First-principles data

With r2SCAN, we obtain for a Ge-for-P substitution in zinc-blende boron phosphide (F-43m) a Q<sub>Bader</sub>(Ge), q = 0 of 0.48 e and a Q<sub>Bader</sub>(Ge), q = -1 of 0.47 e.